Calculated properties

Q: What does r2SCAN+D3(BJ)-ATM give for the strontium cadmium oxide Sr₅CdO₆ (C2/m)?
A: The lowest zone-centre optic mode frequency (negative when imaginary) is 83.38 cm-1, the mean clamped-ion dielectric constant is 3.814 and the polarization-averaged long-wavelength refractive index is 1.953.

Q: What does HSE give for the beryllium zinc telluride BeZnTe₂ (R3m) ((0001)-plane biaxial strain: +1.5%)?
A: The theoretical lowest direct bandgap is 2.865 eV.

Q: What does r²SCAN give for Al7As2Sb5 (R3m) (-2% uniaxial strain along [11-20]) (remark: without LO-TO splitting)?
A: The maximum zone-center phonon frequency (no LO-TO splitting) is 369 cm-1.

Task: estimate the EAM (force field) result for WTaAl10 (P312).
Answer: lowest zone-centre optic mode frequency (negative when imaginary) 35.98 cm-1

Task: estimate the PET-OMat-S (machine-learned potential) result for intermetallic SrCdZn (P4/nmm) (remark: doubtful: it relaxed to a cell whose proportions differ from the given one's by over 8%).
Answer: lowest zone-centre optic mode frequency (negative when imaginary) 63.54 cm-1

Q: What does HSE give for the lanthanum copper oxide LaCuO₂ (P6₃/mmc)?
A: The lowest zone-centre optic mode frequency (negative when imaginary) is 31.47 cm-1.

Task: estimate the HSE result for stannite Ag₂ZnSnTe₄.
Answer: CBM effective mass 0.06 m_0

Q: What does GGA-PBEsol give for intermetallic BaLaZn₃In (P3m1) (remark: doubtful: the cell and its end members may not have kept one structure)?
A: The alloy formation enthalpy from the P6/mmm parent compounds BaLaZn₄ and BaLaIn₄ is -14.18 meV per atom.